Calculations on Nb4Ga2C [Fd-3m] with r2SCAN yield a calculated band gap E_g of 0.00 eV.

With r2SCAN+rVV10, we obtain for Rb2NaInCl6 [Fm-3m, cubic] a magnetic moment of 0.00 μB per atom.

Calculations on the Y2Rh3Ge (20-25) surface [R-3m, rhombohedral] with r2SCAN yield an E_vac − E_F of 3.58 eV.

With r2SCAN, we obtain for Rh5Al2As [Pbam, orthorhombic] an average volume per atom of 13.7 A^3/atom.

With r2SCAN, we obtain for Ca3MoO6 [R-3, rhombohedral] a calculated smallest direct band-gap energy E_g,dir of 2.98 eV.

With r2SCAN, we obtain for Ni47Ge16As [I4/mmm, tetragonal] a magnetic moment of 0.00 μB per atom.

Calculations on sodium cuprate(III) [C2/m, monoclinic] with the study of doping limits (r2SCAN, against HSE06's band edges) yield an n-type Fermi-level pinning position below the conduction band edge of -1.19 eV and a p-type Fermi-level pinning energy above the valence-band maximum of 0.27 eV.

Calculations on KPt2Se3 [P-3m1] with HSE06 yield a calculated band gap E_g of 1.70 eV.